Computed values

Within r²SCANh, Mg3 Se16 Si1 Zn12 in I-4m2 is found to have a calculated Eg^SOC of 0.94 eV, a crystal density of 4.68 g/cm^3 and an E_compound − E_competing phases of 86 meV atom⁻¹. Ca4 O20 Si4 Ti3 Zr1 in P-1 was studied in HSE06, where its calculated Eg^SOC equals 4.85 eV. Within HSE06+D3, B31AsN32 in Imm2 is found to have a calculated Eg^SOC of 1.46 eV, a crystal density of 2.48 g/cm^3 and an E_compound − E_competing phases of 144 meV atom⁻¹. Al2 Au1 Cu1 Mg28 O32 in Cmmm was studied in r²SCANh, where its calculated Eg^SOC equals 1.74 eV, its crystal density equals 4.17 g/cm^3 and its E_compound − E_competing phases equals 100 meV atom⁻¹. Within r²SCANh, Sr8Pt7HfTe8O48 in P312 is found to have a calculated Eg^SOC of 3.61 eV, a crystal density of 6.57 g/cm^3 and an E_compound − E_competing phases of 0 meV atom⁻¹. Mg1 O32 Sr7 Ti12 in Cm was studied in HSEsol, where its calculated Eg^SOC equals 4.29 eV, its crystal density equals 4.34 g/cm^3 and its E_compound − E_competing phases equals 60 meV atom⁻¹. Within HSE06, Ca7 Hf12 O32 Sr1 in Cm is found to have a calculated Eg^SOC of 5.85 eV. Bi7GaSi8O28 in C2 was studied in r²SCANh, where its calculated Eg^SOC equals 3.17 eV, its crystal density equals 6.34 g/cm^3 and its E_compound − E_competing phases equals 69 meV atom⁻¹. Within HSE06, O32 S8 Te7 Zr1 in P1 is found to have a calculated Eg^SOC of 4.15 eV, a crystal density of 3.89 g/cm^3 and an E_compound − E_competing phases of 121 meV atom⁻¹. Within HSE06, YIn7Se20 in Cm is found to have a calculated Eg^SOC of 1.39 eV. LaBi7Si8O28 in C2 was studied in r²SCANh, where its calculated Eg^SOC equals 3.20 eV, its crystal density equals 6.18 g/cm^3 and its E_compound − E_competing phases equals 58 meV atom⁻¹. Ba4 Hf1 O12 Ti3 in I4mm was studied in HSE06, where its calculated Eg^SOC equals 3.60 eV. Ag16 Al7 Ga8 Sc1 Se32 in I-4 was studied in HSEsol, where its calculated Eg^SOC equals 1.81 eV, its crystal density equals 5.39 g/cm^3 and its E_compound − E_competing phases equals 13 meV atom⁻¹. Within B3LYP, Hg7 Mg8 O16 Sn1 in C2/m is found to have a calculated Eg^SOC of 0.98 eV, a crystal density of 7.34 g/cm^3 and an E_compound − E_competing phases of 168 meV atom⁻¹. Ca7 Ge16 Hg1 O40 in P1 was studied in HSE06, where its calculated Eg^SOC equals 4.21 eV, its crystal density equals 5.17 g/cm^3 and its E_compound − E_competing phases equals 11 meV atom⁻¹. Within r²SCANh, Mg15 S8 Se8 Sn1 in Fmm2 is found to have a calculated Eg^SOC of 2.27 eV, a crystal density of 2.86 g/cm^3 and an E_compound − E_competing phases of 64 meV atom⁻¹. Within HSE06, In24 O56 Sb1 V7 in Fmm2 is found to have a calculated Eg^SOC of 2.84 eV. Al1 In7 Sb8 in F-43m was studied in HSE06, where its calculated Eg^SOC equals 0.34 eV. Ga1 Gd7 Mo12 O48 in Cm was studied in HSE06, where its calculated Eg^SOC equals 5.01 eV. As1 La12 O28 Sb3 in C2/m was studied in r²SCANh, where its calculated Eg^SOC equals 4.42 eV, its crystal density equals 6.55 g/cm^3 and its E_compound − E_competing phases equals 25 meV atom⁻¹. PbMg7Zn24O32 in P1 was studied in r²SCANh, where its calculated Eg^SOC equals 2.10 eV, its crystal density equals 5.34 g/cm^3 and its E_compound − E_competing phases equals 45 meV atom⁻¹. Al1 Bi7 Cl40 K16 in Cm was studied in HSEsol, where its calculated Eg^SOC equals 3.56 eV, its crystal density equals 3.40 g/cm^3 and its E_compound − E_competing phases equals 15 meV atom⁻¹. Al32 Ge16 Se1 Te15 in P-4 was studied in HSEsol, where its calculated Eg^SOC equals 1.38 eV, its crystal density equals 4.00 g/cm^3 and its E_compound − E_competing phases equals 2 meV atom⁻¹. Ba8 Bi8 Ca7 La8 O48 Zn1 in C2/m was studied in HSE06, where its calculated Eg^SOC equals 3.64 eV, its crystal density equals 6.83 g/cm^3 and its E_compound − E_competing phases equals 22 meV atom⁻¹.